Crystal, Symmetry, System, Functional, Remark, Result
ZnMe2 adsorbed on bare Ir(111), -, "coverage 0.98 per nm², reacted: split into ZnCH3 (on Ir) and CH3 (on Ir), 1 Zn-C bond opened", r²SCAN+rVV10, -, "q_Bader(adsorbate), summed over its original atoms 0.24 e; adsorption-induced work function change -0.28 eV"
SiClI3 adsorbed on Ni-terminated δ-Ni2Si(100) (axes b < a < c), -, -, rev-vdW-DF2, "some starts fell apart, so it may be short-lived", smallest bond length between I of the adsorbate and Ni of the surface 2.50 angstrom; d_Cl–Si of the adsorbed species 2.07 angstrom; longest Si-I bond length in the adsorbate 2.54 angstrom
Au5Sr, P6/mmm, after r2SCAN structural relaxation, HSE06 + Boltzmann transport with a constant relaxation time, the same calculation in r2SCAN missed its lab check on Hall coefficients for a constant mean free path, "normal Hall coefficient at 295 K (low field along a, negative for n-type conduction) -0.395 ×10⁻¹⁰ m³/C; low-field ordinary Hall coeff. (295 K, B ∥ c, n-type negative) -2.23 ×10⁻¹⁰ m³/C; ordinary ⟨R_H⟩ (295 K, B → 0, orientation average) -1.01 ×10⁻¹⁰ m³/C"
interstitial H2O (molecular or as 2 OH) in a-In-Ga-Zn-O with In:Ga:Zn = 2:1:3, -, "at a site beside a void where it rests at charge 0 as two hydroxyls, with O bonded to Zn at 2.01 Å, In at 2.18 Å, In at 2.30 Å, and O bonded to Zn at 1.92 Å, In at 2.13 Å, Fermi level at the conduction band minimum, against water vapour", HSE06 (relaxed in HSE06), "a learned potential made the glass; not checked against measurements, and a related check on crystals missed; without dispersion; one site in one model", formation energy in charge state 0 -0.81 eV
SiF4 on free-standing single-layer h-BN, -, "non-dissociative adsorption, θ = 0.74 nm⁻²", r²SCAN+rVV10, -, surface deformation energy 0.00 eV; molecular deformation energy on adsorption 0.00 eV; adsorbate-surface interaction energy relative to the deformed fragments -0.26 eV; adsorption energy contribution from nonlocal vdW correlation -0.16 eV; ΔE_ZPE on adsorption 0.01 eV; harmonic wavenumber of the highest-frequency adsorbate mode 1021 cm-1
RhNbSi, Pnma, "r2SCAN-relaxed structure, b < a < c", HSE06 + Boltzmann transport with a constant mean free path, the same calculation in r2SCAN missed its lab check; the mean Hall coefficient's sign depends on the scattering that is assumed, "normal Hall coefficient at 295 K (low field along a, negative for n-type conduction) 5.27 ×10⁻¹⁰ m³/C; weak-field ordinary Hall coefficient at 295 K with the magnetic field along the b axis 9.66 ×10⁻¹⁰ m³/C; low-field ordinary Hall coeff. (295 K, B ∥ c, n-type negative) -6.61 ×10⁻¹⁰ m³/C; ordinary ⟨R_H⟩ (295 K, B → 0, orientation average) 2.77 ×10⁻¹⁰ m³/C"
tetragonal (P42/nmc) HfO2 with Al on 12.5% of the cation sites and F on 6.25% of the anion sites, -, "stress-free, one quasi-random Hf28Al4O60F4 cell", HSE, "not checked against measurements; the tetragonal cell is distorted, and is tetragonal only on average", shortest edge length of the pseudo-cubic unit cell 5.018 angstrom; intermediate pseudocubic lattice parameter 5.055 angstrom; longest cell edge in the pseudocubic setting 5.217 angstrom
interstitial O in amorphous In-Ga-Zn oxide (In:Ga:Zn = 3:2:1), -, "at a site where it rests at charge 0 as a peroxide ion, with O bonded to In at 2.35 Å, In at 2.38 Å, In at 2.44 Å, and O bonded to In at 2.13 Å, In at 2.17 Å, In at 2.43 Å", HSE06 (relaxed in HSE06), "a learned potential made the glass; not checked against measurements, and a related check on crystals missed; one site in one model", effective correlation energy U -0.08 eV
otherwise Br-covered Si(001)-2×1, -, "reaction SiH2Cl2(g) → SiH2Cl* + Cl* (dissociative adsorption) at the two atoms of one dimer (bare Si and bare Si), 2.36 nm² cell", r²SCAN+rVV10, -, "R(Si-Si) in the transition-state geometry, new bond 2.76 angstrom; TS distance between the Cl and Si atoms that become bonded 2.21 angstrom; d(Si–Cl) at the TS (bond cleaved) 2.33 angstrom; lower bound on the size of the imaginary frequency along the reaction coordinate at the TS 96 cm-1"
the gas-phase dissociative electron attachment e⁻ + AsEt → As⁻ + C2H5, -, -, PBE0-D3(BJ)//ωB97X-D3(BJ), not checked against measurements, 0 K thermochemical threshold energy 1.48 eV
porous methylated silica glass (SiCOH) containing two CH3 groups per three Si (modeled by Si27C18O45H54), -, "one CH4 molecule, bottleneck of one cell, d(center–nearest atom) = 2.66 Å in the unperturbed host, guest–host d_min = 2.25 Å for H···H", r²SCAN on r²SCAN+rVV10 geometries, "not checked against measurements; the glass is a bond-switching model; one of the path's saddles is unconfirmed, so the barrier may be too low", "gas permeation barrier, taken as the maximum insertion energy along the easiest path through the glass with respect to the free gas -0.02 eV; migration barrier from the lowest-energy site to the highest saddle point on the most favorable path through the glass 0.08 eV"
step MoO2Cl2* + H* → MoO2Cl* + HCl* on Mo(321) with a preadsorbed H coverage of 10.8 nm⁻², -, lateral cell area: 1.11 nm², harmonic transition-state theory on RPBE//rev-vdW-DF2, "a pose with a barely broken bond is lower; an adsorbed state may be short-lived; it may split as it lands; the layer rearranges into a higher form than its reference, and a lower one may exist; only an estimate, as no saddle converged; may be too fast, as any rise to the separated fragments isn't counted", "common logarithm of the rate constant of the forward reaction in s⁻¹ per site, at 200 °C and unit coverages -4.7; common logarithm of the rate constant of the forward reaction in s⁻¹ per site, at 300 °C and unit coverages -1.3; common logarithm of the rate constant of the forward reaction in s⁻¹ per site, at 400 °C and unit coverages 1.0"
CH2CH* dissociation to CH2C* and H* on Mo/Si-terminated t-MoSi2(110), -, -, harmonic transition-state theory on RPBE//rev-vdW-DF2, -, "log10 of the forward rate constant in s⁻¹ at 200 °C 7.0; log10 of the forward rate constant in s⁻¹ at 300 °C 8.1; log10 of the forward rate constant in s⁻¹ at 400 °C 8.9; log10(k_rev/s⁻¹) at 300 °C, per site at unit coverages 4.8"
the gas-phase silylation AlCl3 + Si2H6 → Al(SiH3)Cl2 + SiH3Cl, -, -, ωB97M-V//ωB97X-D3(BJ), not checked against measurements, 298 K reaction enthalpy 51.9 kJ/mol; Gibbs free energy of reaction at 100 °C and 1 bar 43.9 kJ/mol; Gibbs free energy of reaction at 200 °C and 1 bar 42.4 kJ/mol; Gibbs free energy of reaction at 300 °C and 1 bar 41.0 kJ/mol; Gibbs free energy of reaction at 400 °C and 1 bar 39.7 kJ/mol
a-Ga2O3 + 1 H2O (incorporated molecularly or as 2 OH), -, "at a site beside a void where it rests at charge 0 as two hydroxyls, with O bonded to Ga at 1.90 Å, Ga at 1.92 Å, and O bonded to Ga at 1.87 Å, Ga at 2.25 Å", r²SCAN, "a learned potential made the glass; not checked against measurements, and a related check on crystals missed; one site in one model", E(2 OH) − E(intact molecule) -0.26 eV
β-Si3N4, P63/m, "C-Ge pair (C(Si)–Ge(Si)), net charge -2 e", r²SCAN, -, net atomic charge from Bader analysis for one Si atom 2.8 Å from the center of the defect 3.09 e; net atomic charge from Bader analysis for one N atom 2.9 Å from the center of the defect -2.12 e; net atomic charge from Bader analysis for one Si atom 3.0 Å from the center of the defect 3.11 e; net atomic charge from Bader analysis for one N atom 3.0 Å from the center of the defect -2.13 e; mean Bader charge on 2 N atoms at 3.3 Å from the defect centre -2.33 e; net atomic charge from Bader analysis for one Si atom 3.3 Å from the center of the defect 3.09 e
a free-standing (001) film of 6 cation layers cut from monoclinic (P21/c) Hf0.5Zr0.5O2, -, "Hf and Zr in alternate planes, at +3% biaxial strain, bare", r²SCAN+rVV10, not checked against measurements; the k-mesh can miss a band edge, bulk-referenced electron affinity (average of the two surfaces) 3.25 eV
amorphous oxide with a metal composition of In:Ga:Zn = 1:3:2, -, "Ga atom (bonded to 5 O; to 4 O without the defect; 2.36 Å from the defect) at interstitial H (charge -1; as a hydroxyl; nearest metals Ga at 2.4 Å, Zn at 2.6 Å, In at 3.0 Å, Ga at 3.1 Å and Zn at 3.3 Å)", LAK on r²SCAN geometries, "such values missed their lab check; a learned potential made the glass; metals trap two of the electrons, and in HSE06 such forms are almost never as stable as charge +1; includes a lasting rearrangement of the glass", C_Q(⁷¹Ga) 15.2 MHz
breakdown of CCHCH(O)CC already adsorbed on ruthenium (10-15) into CCCHO* and CHC*, -, -, harmonic transition-state theory on optB88-vdW//rev-vdW-DF2, the same calculation in rev-vdW-DF2 missed its lab check on barriers, "log10 of the forward rate constant in s⁻¹ at 200 °C 4.8; log10 of the forward rate constant in s⁻¹ at 300 °C 6.4; log10 of the forward rate constant in s⁻¹ at 400 °C 7.6; log10(k_rev/s⁻¹) at 300 °C, per site at unit coverages -1.8"
AlB2-type ScB2, -, -, RPBE + Boltzmann transport with electron-phonon scattering, the same calculation in r2SCAN missed its lab check, "electrical resistivity due to phonon scattering at 295 K, current along a 8.12 μΩ cm; electron-phonon resistivity at 295 K along [001] 9.14 μΩ cm; electron-phonon resistivity ρ_e-ph at 295 K (inverse of the orientationally averaged conductivity) 8.43 μΩ cm; phonon-limited electron mean free path at 295 K, calculated as ρλ divided by the phonon-limited resistivity 12.1 nm"
inward diffusion of O at the Nb(110) surface, -, "1.6 O atoms/nm², from its most stable site on the surface to that up to 2.15 Å deep", r²SCAN+rVV10 on rescaled rev-vdW-DF2 geometries, -, "energy barrier for the entire pathway, neglecting zero-point vibrational energy 1.69 eV"
exchange reaction Rh(CH2CHCH2)3(g) + Al(CH3)3(g) → Rh(CH2CHCH2)2(CH3)(g) + Al(CH2CHCH2)(CH3)2(g), -, -, transition-state theory with Eckart tunneling on PBE0-D3(BJ)//ωB97X-D3(BJ), "not checked against measurements; part of the path wasn't followed, so the barrier may be higher; a lower saddle may exist", log10(k_∞/cm³ molecule⁻¹ s⁻¹) at 100 °C -24.7; log10(k_∞/cm³ molecule⁻¹ s⁻¹) at 200 °C -23.0; log10(k_∞/cm³ molecule⁻¹ s⁻¹) at 300 °C -21.8; log10(k_∞/cm³ molecule⁻¹ s⁻¹) at 400 °C -20.9
the reaction SiI2N(CH3)2* → SiIN(CH3)2* + I* on Si-terminated TaSi2(10-12), -, -, harmonic transition-state theory on r²SCAN+rVV10//rev-vdW-DF2, the same calculation in rev-vdW-DF2 missed its lab check on barriers, log10 of the forward rate constant in s⁻¹ at 200 °C 8.1; log10 of the forward rate constant in s⁻¹ at 300 °C 8.9; log10 of the forward rate constant in s⁻¹ at 400 °C 9.5
CH3NH2* → CH3NH* + H* on the Al-terminated Al3Ti(110) surface, -, -, rev-vdW-DF2, -, "breaking N-H bond distance at the TS 1.57 angstrom; imaginary frequency of the transition state (magnitude, rigid slab) 1197 cm-1; net Bader charge on the adsorbate in the activated complex -0.93 e; zero-point energy correction to the forward activation energy -0.27 eV"
rutile SnO2, P42/mnm, "vacancy on O's site, neutral, 1e20 defects/cm³", r²SCAN + T-matrix and Boltzmann transport, this method missed its lab check; a lower structure may have been missed; this charge state may not be the stable one, κ_lat perpendicular to c at 300 K 24.5 W/(m·K); κ_L ∥ c at 300 K 36.1 W/(m·K)
CH3CH2CH2CH2* → CH3CH2CH2CH* + H* on Pt(111), -, -, rev-vdW-DF2, this method missed its lab check, E_a from the adsorbed reactant 0.71 eV
a-TiO2 with an OH site density of 4.1 sites/nm², -, "reaction O-H* + Ru(EtCp)2 → O-Ru(EtCp)* + EtCpH (Ru(EtCp)2 = bis(ethylcyclopentadienyl)ruthenium) at a full inhibitor layer of acetylacetone (enol) (bound by Hacac + OH* → C5H7O2* + H2O; 2.0 per nm²), less one molecule per cell,, supercell area 1.46 nm², p_gas = 10 Pa", transition-state theory on HSE06-D3(BJ)//r²SCAN+rVV10, not checked against measurements; one patch of a glass that a learned potential made; with estimated vibrations, "log10(r_net / s⁻¹) per site at 150 °C, competing reactions neglected -19.1; log10(r_net / s⁻¹) per site at 250 °C, competing reactions neglected -15.8; log10(r_net / s⁻¹) per site at 350 °C, competing reactions neglected -13.5"
"HfO2 (amorphous, 6.7 surface OH per nm²)", -, "surface Hf atom (bonded to 7 O; 2.6 Å below the adsorbate-free surface's top heavy atom) beside intact adsorbed Zr(NMe2)4, adsorption density 0.84 nm⁻²", r²SCAN ΔSCF on r²SCAN+rVV10 geometries, "its lab check passed, but had no case like this; one small patch, and a learned potential made the glass; its calibration, in a metal, may not carry over; at best metastable, as a reacted form is lower; a bond of the surface opens; less sure for a transition metal in a compound", Hf 4f7/2 XPS binding energy referred to the vacuum level of the surface before adsorption and calibrated to a single measured peak 21.09 eV
gaseous InBr2⁺, -, "singlet, cation of: indium dibromide", ωB97X-D3(BJ), -, "harmonic vibrational wavenumber (mode 1 of 4, in increasing order) 70 cm-1; harmonic vibrational wavenumber (mode 2 of 4, in increasing order) 70 cm-1; harmonic vibrational wavenumber (mode 3 of 4, in increasing order) 249 cm-1; harmonic vibrational wavenumber (mode 4 of 4, in increasing order) 391 cm-1"
gas-phase protolysis Rh(C2H4)2(acac) + HCOOH → Rh(C2H4)2(HCOO) + Hacac, -, "Hacac: acetylacetone (enol), acac: acetylacetonate", PW6B95-D3(BJ)//ωB97X-D3(BJ), the same calculation in ωB97M-V missed its lab check on transition metals' reaction enthalpies, 298 K reaction enthalpy 44.1 kJ/mol
CHNH2* → CHNH* + H* on Si/Ti-terminated Ti5Si3(0001), -, -, harmonic transition-state theory on optB88-vdW//rev-vdW-DF2, the same calculation in rev-vdW-DF2 missed its lab check on barriers; the program warned about an electronic state, "log10 of the forward rate constant in s⁻¹ at 200 °C 1.9; log10 of the forward rate constant in s⁻¹ at 300 °C 3.8; log10 of the forward rate constant in s⁻¹ at 400 °C 5.2; log10(k_rev/s⁻¹) at 300 °C, per site at unit coverages -12.1"
quartz (SiO2), P3221, "B-C pair (B(Si)–C(O)), charge -1, spin 1, about C1 symmetry, nucleus: O with 1 B at 1.47 Å and 1 Si at 1.57 Å, 2.5 Å from the atom with the most spin", HSE, -, isotropic part of the ¹⁷O hyperfine tensor -10.0 MHz; ¹⁷O anisotropic hfi parameter (A∥ − a)/2 -2.07 MHz; C_Q(¹⁷O) -5.98 MHz; asymmetry parameter of the electric-field-gradient (EFG) tensor 0.22; spin-up minus spin-down electron count in the atom's Voronoi cell 0.028 electrons; local s-channel spin population (PAW-sphere projection) 0.002 electrons